DFT results

- ordered ScVSi0.5Ge0.5 [I4mm]: PET-OMat-S (machine-learned potential) (remark: without LO-TO splitting) ω_max(Γ) 338 cm-1
- ordered Sr0.25Ba0.75Au [P3m1]: r2SCAN meta-GGA crystal density 6.636 g/cm3, mean nearest-neighbour distance 3.093 angstrom, lattice parameter a 4.842 angstrom, cell length c 15.87 angstrom, mean first-shell distance ⟨R⟩ for the Ba site 3.862 angstrom
- Co1 Fe5 Ni1 [Cm], -4.5% biaxial strain in the (100) plane: r2SCAN meta-GGA density of states within about 0.2 eV of the Fermi energy 0.653 states/eV per atom, spin polarization near the Fermi level -61.74 %, highest spin magnetic moment among all atomic sites 2.898 Bohr magnetons, E_strain 47.78 meV atom⁻¹, mean in-plane stress σ∥ (positive = tensile) -12.70 GPa
- Cu1 Na5 O2 Te1 [P4/mmm]: GGA-PBEsol E_form -1.06 eV atom⁻¹
- ordered In0.8Al0.2P0.8Sb0.2 [Imm2]: MACE-MPA-0 (machine-learned potential) E_form -0.25 eV atom⁻¹
- N1 O2 Pb1 V1 [P4/mmm]: rSCAN density of states within about 0.2 eV of the Fermi energy 0.274 states/eV per atom
- Cu7 Rh3 [Cm]: SevenNet-l3i5 (machine-learned potential) E_form 0.05 eV atom⁻¹
- Al4 O8 Si1 [C2/m]: rigid-ion Morse (force field) V/N 9.2 Å³ per atom
- ordered Cs1.5Na1.5Sb [P3m1]: MACE-MPA-0 (machine-learned potential) (remark: without LO-TO splitting) ω_max(Γ) 155 cm-1
- Ca1 Mg2 Ni1 Se4 [Fmmm]: HSE06 hybrid DFT calculated Eg 2.24 eV
- MgCd5S6 [C222]: BEEF-vdW electron band mass 0.16 m0
- Cu1 La1 Sb1 [P6_3/mmc]: DFT-LDA density of states within about 0.4 eV of the Fermi energy 0.226 states/eV per atom
- Sr6TaSe8 [Fm-3m]: SevenNet-0 (machine-learned potential) polycrystalline longitudinal elastic wave velocity vl 3.426 km s⁻¹, vt (polycrystal) 1.888 km s⁻¹, Debye characteristic temperature from elastic data 197.3 K
- Li2 Sn1 Te3 [Imm2]: HSE06 hybrid DFT V/N 32.4 Å³ per atom
- Cd2PbSe2Te [P3m1]: r2SCAN meta-GGA E_form -0.56 eV atom⁻¹
- Ac2 S2 Te1 [P-3m1]: PET-OMat-S (machine-learned potential) lowest zone-center optical phonon frequency (negative if imaginary) 56.13 cm-1